Relaxed structures from a DFT study of interstitial H near the interface of orthorhombic HfO2(100) on amorphous SiO2

They can include metastable forms and reference structures, such as a clean host or a free molecule. Learned potentials proposed many of the starting structures, and made any amorphous part.

A periodic cell (HHf100O348Si74, charge -2, net moment 1 μB), relaxed in HSE06:
523
Lattice="11.312 11.2991 0 -11.2096 11.2991 0 0 0 25.829" pbc="T T T"
O -1.61 7.964 0.019
O -0.084 10.204 0.041
O -0.033 21.519 0.044
O 2.875 5.994 0.137
O -4.51 12.361 0.133
O 2.941 17.294 0.149
O -1.554 19.264 0.051
O -6.307 7.618 0.225
O 4.931 7.612 0.223
O 6.814 12.321 0.206
O 0.351 6.766 0.316
O -4.015 8.843 0.263
O 7.255 8.795 0.26
O -1.939 13.165 0.258
O 9.356 13.229 0.279
O 0.414 18.073 0.317
O -8.801 10.914 0.383
O 2.458 10.907 0.388
O -6.344 15.435 0.372
O 4.934 15.421 0.421
Hf -2.185 4.111 0.945
Hf -8.804 13.134 0.943
Hf -2.106 15.391 0.903
Hf 1.105 4.967 0.971
Hf 2.439 13.135 0.959
Hf 1.145 16.27 0.979
Hf -7.71 9.287 1.101
Hf 3.561 9.291 1.098
Hf -0.002 8.563 1.205
Hf 0.026 19.869 1.205
Hf 4.608 5.833 1.292
Hf 6.84 10.581 1.323
Hf -4.454 10.684 1.26
Hf -5.326 14.11 1.344
Hf 4.676 17.142 1.292
Hf -3.067 7.376 1.407
Hf -0.784 11.908 1.433
Hf 10.492 11.927 1.432
Hf 5.936 14.055 1.359
Hf -3.025 18.621 1.481
O 8.81 10.762 1.744
O -0.397 3.718 1.846
O -2.505 10.706 1.751
O -6.982 12.915 1.777
O 4.263 12.902 1.789
O -0.302 14.926 1.792
O -4.665 17.466 1.838
O -4.706 6.187 1.878
O 1.864 8.418 1.891
O 1.908 19.721 1.882
O 0.96 1.104 2.444
O 2.004 3.392 2.413
O -5.945 10.051 2.399
O 5.242 10.057 2.386
O 0.993 12.384 2.446
O -3.548 14.617 2.391
O 7.717 14.619 2.416
O 2.075 14.681 2.452
O -2.223 16.774 2.473
O -2.409 5.592 2.574
O 3.141 5.571 2.619
O -1.382 7.909 2.558
O 3.239 16.856 2.636
O -1.326 19.231 2.592
O -7.115 7.873 2.654
O 4.164 7.856 2.673
O -0.27 10.189 2.672
O -4.747 12.314 2.705
O -0.191 21.505 2.677
O 6.504 12.298 2.754
O 0.701 6.141 2.943
O 7.433 8.901 2.866
O 0.752 17.422 2.933
O -3.786 8.638 2.985
O -8.23 10.684 3.009
O 2.991 10.685 3.024
O 5.338 15.315 3.017
O -5.948 15.37 2.97
O -1.479 1.65 3.108
O -1.442 12.919 3.102
Hf 0.258 2.852 3.609
Hf -4.232 5.099 3.64
Hf 2.416 7.297 3.619
Hf -6.609 11.824 3.594
Hf 4.628 11.797 3.596
Hf 0.297 14.145 3.607
Hf -4.099 16.466 3.598
Hf 2.443 18.585 3.596
Hf -2.032 9.667 3.709
Hf 9.252 9.704 3.701
Hf 3.412 4.064 3.983
Hf -1.004 6.287 4.019
Hf -5.631 8.562 3.966
Hf 5.654 8.555 3.968
Hf 1.249 10.844 3.982
Hf -9.981 10.854 3.973
Hf -3.295 13.124 3.999
Hf 7.977 13.121 4.016
Hf 3.468 15.355 4.008
Hf -1.008 17.605 4.006
O -7.75 13.264 4.423
O -0.964 4.238 4.516
O -5.454 6.504 4.479
O 5.82 6.488 4.54
O 1.258 8.757 4.507
O -3.203 11.062 4.522
O 8.129 11.118 4.548
O 3.551 13.272 4.467
O -0.906 15.522 4.523
O 1.33 20.068 4.498
O 0.525 1.301 5.004
O -1.74 8.083 5.047
O -6.211 10.334 5.011
O 5.057 10.31 4.992
O 0.564 12.592 5.012
O -3.892 14.86 5.013
O 7.323 14.866 5.05
O 2.738 5.825 5.104
O 2.796 17.106 5.098
O -1.657 19.423 5.052
O 1.661 3.557 5.202
O -2.832 5.817 5.203
O -0.593 10.344 5.246
O 1.726 14.839 5.216
O -2.754 17.126 5.239
O -0.502 21.662 5.244
O 3.97 8.032 5.29
O -7.32 8.057 5.251
O -5.053 12.633 5.285
O 6.225 12.6 5.327
O 7.016 8.866 5.591
O 0.168 6.518 5.725
O -4.345 8.805 5.681
O -8.793 11.061 5.715
O 2.463 11.058 5.709
O -2.079 13.312 5.747
O 9.202 13.359 5.749
O -6.653 15.507 5.7
O 4.713 15.555 5.714
O 0.231 17.831 5.697
Hf 0.142 19.911 6.234
Hf -2.188 4.087 6.28
Hf 4.62 6.271 6.261
Hf 0.062 8.603 6.254
Hf -4.447 10.896 6.26
Hf 6.853 10.863 6.265
Hf -8.89 13.115 6.252
Hf 2.35 13.095 6.261
Hf -2.168 15.373 6.277
Hf 4.599 17.622 6.261
Hf 1.379 5.129 6.645
Hf -3.19 7.414 6.583
Hf -7.619 9.646 6.597
Hf 3.621 9.63 6.603
Hf -0.897 11.933 6.604
Hf 10.395 11.957 6.579
Hf 1.386 16.419 6.634
Hf -3.098 18.778 6.591
Hf -5.324 14.248 6.66
Hf 5.884 14.171 6.651
H -4.741 16.079 6.812
O -4.87 6.216 7.109
O 1.872 8.539 7.14
O 1.973 19.821 7.124
O -0.361 3.981 7.161
O -2.631 10.782 7.159
O 8.679 10.854 7.161
O -7.096 13.046 7.171
O 4.167 13.054 7.184
O -0.33 15.266 7.168
O 6.305 6.788 7.323
O 0.842 1.166 7.57
O -1.407 7.935 7.631
O -5.867 10.207 7.628
O 5.386 10.201 7.575
O 0.884 12.434 7.57
O -1.32 19.249 7.635
O 3.168 5.652 7.695
O 7.657 14.732 7.703
O 3.18 16.944 7.663
O -2.524 5.674 7.82
O -7.002 7.947 7.849
O -0.271 10.175 7.802
O -3.456 14.61 7.805
O -2.526 16.998 7.777
O -0.173 21.497 7.784
O 1.985 3.402 7.911
O 4.151 8.029 7.926
O -4.71 12.452 7.931
O 2.026 14.679 7.91
O 6.555 12.453 7.958
O 0.759 6.236 8.342
O -3.765 8.528 8.338
O 7.575 8.717 8.32
O 0.806 17.543 8.33
O -1.514 1.76 8.422
O -8.182 10.783 8.357
O 3.061 10.806 8.356
O 5.288 15.256 8.413
O -1.434 12.967 8.451
O -5.989 15.154 8.483
Hf -4.356 16.464 8.746
Hf 2.537 18.697 8.847
Hf 0.185 2.885 8.915
Hf -4.347 5.203 8.885
Hf 2.474 7.404 8.89
Hf -2.074 9.709 8.853
Hf 9.251 9.757 8.851
Hf 4.776 11.914 8.92
Hf -6.485 11.965 8.908
Hf 0.225 14.163 8.916
Hf -10.02 10.8 9.129
Hf 1.218 10.785 9.122
Hf -1.099 6.399 9.163
Hf 5.73 8.583 9.186
Hf -1.067 17.701 9.154
Hf -5.589 8.682 9.27
Hf -3.306 13.214 9.345
Hf 7.953 13.222 9.327
Hf 3.461 15.312 9.32
Hf 3.39 4.027 9.355
O 1.274 20.044 9.643
O 5.645 6.516 9.711
O -5.587 6.58 9.679
O 1.199 8.745 9.666
O -0.995 4.334 9.815
O -0.938 15.633 9.798
O -3.03 11.195 9.962
O 8.291 11.239 9.976
O -7.707 13.247 9.974
O 3.585 13.247 9.974
O 0.65 1.235 10.073
O 5.208 10.383 10.14
O 0.711 12.515 10.082
O -1.711 8.144 10.22
O -6.115 10.448 10.212
O 2.776 17.11 10.226
O -1.637 19.461 10.208
O 2.705 5.82 10.264
O -0.598 10.352 10.336
O -0.507 21.662 10.344
O -2.89 5.955 10.376
O -3.961 15.031 10.396
O 7.318 15 10.386
O -2.822 17.268 10.353
O -7.392 8.171 10.521
O 1.589 3.542 10.608
O 3.866 8.157 10.576
O 6.209 12.732 10.592
O -5.052 12.76 10.588
O 1.651 14.829 10.594
O 6.962 8.881 10.942
O -0.015 6.546 11.003
O -4.313 8.916 10.963
O 4.683 15.586 11.033
O 0.056 17.851 10.975
O -8.996 10.819 11.104
O 2.284 10.81 11.106
O -2.106 13.508 11.131
O -6.622 15.573 11.075
O -2.167 2.209 11.152
Hf 4.451 6.375 11.442
Hf 0.098 8.642 11.417
Hf -2.225 15.579 11.442
Hf 4.494 17.676 11.409
Hf 0.174 19.941 11.405
Hf -2.258 4.264 11.469
Hf 2.225 12.847 11.478
Hf -9.05 12.854 11.487
Hf -4.563 10.934 11.63
Hf 6.696 10.887 11.609
Hf -1.284 11.713 11.65
Hf 9.959 11.704 11.654
Hf 1.222 5.267 11.841
Hf -3.073 7.536 11.817
Hf 1.272 16.554 11.809
Hf -3.004 18.829 11.804
O -4.904 6.33 12.143
Hf 5.94 14.326 12.069
Hf -5.318 14.354 12.067
O -4.841 17.62 12.161
O 1.771 8.206 12.308
Hf 3.32 9.43 12.28
Hf -7.926 9.465 12.274
O 1.857 19.514 12.285
O -0.454 3.985 12.496
O -0.399 15.282 12.469
O 0.268 1.482 12.578
O 8.412 11.017 12.567
O -2.839 11.056 12.574
O 0.328 12.778 12.578
O 2.988 5.798 12.829
O 3.047 17.089 12.793
O -1.411 8.162 12.869
O -0.319 10.293 12.909
O -7.759 12.315 12.944
O 3.509 12.331 12.945
O -1.336 19.452 12.856
O -0.264 21.594 12.909
O -2.509 5.787 12.961
O -6.109 10.362 13.041
O 5.136 10.358 13.008
O -2.44 17.081 12.952
O -6.663 7.707 13.145
O -5.141 12.566 13.084
O 6.129 12.55 13.091
O 1.886 3.273 13.243
O 4.612 7.695 13.186
O 1.945 14.571 13.222
O -3.752 15.084 13.203
O 7.499 15.084 13.195
Si 0.274 2.865 13.384
Si 0.331 14.172 13.365
O -3.996 8.23 13.538
O 7.284 8.237 13.529
Si -5.185 7.194 13.552
Si 6.101 7.193 13.565
O -6.67 14.712 13.582
O 4.592 14.715 13.558
Si -6.437 11.819 13.739
Si 4.825 11.808 13.73
O 0.844 17.128 13.739
O 0.783 5.828 13.771
Si -0.963 9.263 13.994
Si -0.902 20.553 13.985
Si -3.472 5.133 14.11
Si -3.395 16.429 14.111
O -8.538 9.839 14.157
O 2.721 9.829 14.171
Si 2.26 6.104 14.313
Si 3.211 14.794 14.34
Si 2.321 17.402 14.279
Si 3.158 3.501 14.357
O -4.807 5.975 14.597
O -4.716 17.281 14.615
O -0.276 2.669 14.842
O 0.3 8.723 14.826
O -0.196 13.992 14.833
O 0.365 20.01 14.812
O -2.095 9.597 15.103
O 9.182 9.588 15.102
O 2.932 16.167 15.136
Si 1.941 20.2 15.147
O 2.873 4.867 15.164
O 2.513 7.414 15.199
Si 1.878 8.908 15.167
O 2.585 18.71 15.163
O -6.453 11.974 15.37
O 4.804 11.962 15.364
O -8.369 13.639 15.449
O 2.897 13.639 15.438
O -2.5 16.264 15.448
O -2.586 4.975 15.452
O -10.829 11.591 15.956
O 0.424 11.602 15.953
Si -0.238 1.758 16.169
Si -0.176 13.078 16.157
Si -7.124 13.12 16.329
Si 4.138 13.113 16.321
O -1.78 7.346 16.423
O -1.723 18.641 16.427
O -6.184 14.447 16.509
O 5.082 14.44 16.495
Si -2.082 8.934 16.592
O 9.525 12.85 16.584
O -1.731 12.889 16.552
Si -2.014 20.231 16.593
Si -1.884 5.761 16.688
O 1.795 9.522 16.69
Si -1.822 17.056 16.692
O 1.867 20.806 16.672
O -0.489 5.011 17.031
Si 0.559 10.466 17.124
O -0.424 16.319 17.051
Si 0.635 21.748 17.118
O 0.542 2.627 17.285
O 0.605 13.936 17.282
O -3.748 14.368 17.284
O 7.514 14.37 17.27
O -3.507 9.132 17.392
O 7.773 9.143 17.397
O -0.852 9.67 17.37
O -0.775 20.954 17.367
Si -5.205 14.876 17.716
Si 6.056 14.876 17.703
O -7.546 12.683 17.84
O 3.716 12.684 17.835
Si -2.544 13.464 17.813
Si 8.705 13.462 17.826
Si -0.223 3.804 18.089
O -2.666 5.558 18.072
Si -0.161 15.103 18.099
O -5.151 16.448 18.123
O 6.112 16.448 18.111
O -2.618 16.849 18.067
O -10.35 11.281 18.474
O 0.862 11.312 18.477
O -3.152 12.225 18.635
O -1.574 3.091 18.667
O 8.062 12.259 18.673
O -1.513 14.384 18.668
Si -4.211 8.891 18.858
Si 7.059 8.898 18.858
Si -3.958 5.791 18.97
O -5.671 14.04 19.015
O 5.585 14.05 19.005
Si -3.904 17.094 18.971
O 5.445 9.036 19.145
O -5.821 9.036 19.152
O 0.654 4.305 19.32
O -3.978 7.36 19.262
O 7.295 7.365 19.256
Si -6.978 13.142 19.304
Si 4.284 13.145 19.301
O 0.711 15.596 19.338
O 1.262 6.872 19.656
O 1.32 18.165 19.669
O -3.489 9.918 19.875
O 7.766 9.928 19.883
Si 0.327 10.92 19.949
Si -2.794 11.367 19.947
Si 0.383 22.211 19.934
O 0.562 9.344 20.017
O 10.042 11.223 20.007
Si 8.467 11.374 19.955
O 0.601 20.634 20.034
O -1.224 11.216 20.089
O -6.522 11.832 20.103
O 4.748 11.839 20.102
Si 1.15 5.414 20.349
O -7.932 13.956 20.348
O -3.819 5.044 20.386
O -8.186 8.687 20.388
O 3.078 8.683 20.384
O 3.332 13.955 20.35
O -3.766 16.354 20.391
Si 1.207 16.707 20.365
Si 1.539 8.204 20.536
Si 1.59 19.5 20.547
Si -6.582 8.765 20.582
Si 4.682 8.764 20.574
O 2.622 5.084 20.886
O 2.68 16.379 20.902
O -10.239 11.734 21.12
O 1.05 11.733 21.121
O -3.276 12.193 21.218
O -6.144 15.642 21.186
O 5.126 15.627 21.201
O -6.063 7.425 21.327
O 5.2 7.425 21.319
O 8.048 12.173 21.267
Si 3.553 3.892 21.398
Si 3.61 15.183 21.41
O 0.178 5.505 21.643
O -6.21 9.907 21.67
O 5.052 9.907 21.662
Si -6.543 11.474 21.685
Si 4.731 11.476 21.684
Si -4.643 15.911 21.67
Si 6.628 15.9 21.674
O 0.235 16.804 21.658
O 1.037 7.929 22.053
O 1.103 19.226 22.066
O 7.286 14.549 22.239
O -3.996 14.557 22.236
O -7.968 11.727 22.331
O 3.312 11.739 22.342
Si -3.997 12.964 22.4
Si 7.292 12.956 22.422
Si -9.536 11.954 22.543
Si 1.742 11.954 22.549
O -5.492 12.372 22.514
O 5.796 12.363 22.507
O -4.757 5.76 22.803
Si 0.443 6.611 22.807
O -4.72 17.061 22.805
Si 0.502 17.912 22.821
Si -5.791 7.01 22.873
Si 5.46 7.014 22.869
O 3.345 3.657 22.989
O 3.406 14.946 23.001
O 1.373 2.131 23.128
O 1.432 13.427 23.14
O 4.077 6.68 23.61
O 4.146 17.97 23.625
O -0.911 6.753 23.663
O -5.087 8.207 23.729
O 6.161 8.207 23.725
O -10.026 10.872 23.651
O 1.246 10.87 23.653
O -3.144 12.681 23.744
O -0.849 18.071 23.674
O 1.617 6.222 23.821
O 8.122 12.684 23.782
O 1.682 17.516 23.827
Si 2.493 2.842 24.11
Si 2.553 14.135 24.125
Si 2.827 6.951 24.638
Si 2.887 18.244 24.645
O -7.909 13.029 24.927
O 3.353 13.021 24.946
O 2.661 8.473 25.136
O 2.736 19.77 25.139
Si 5.878 8.642 25.241
Si -5.391 8.661 25.235
Si 1.159 11.048 25.242
Si -10.104 11.055 25.24
Si -3.316 13.196 25.242
Si -1.111 6.425 25.257
Si 7.962 13.184 25.286
Si -1.065 17.74 25.269
O 1.867 3.57 25.471
O -0.622 4.787 25.508
O 1.929 14.866 25.485
O -0.548 16.096 25.503
O -6.063 10.082 25.618
O 5.214 10.065 25.633
O -3.794 14.697 25.588
O 7.456 14.683 25.622
O 0.601 1.226 25.743
O -2.663 5.881 25.799
O 0.643 12.512 25.751
O -2.603 17.179 25.78
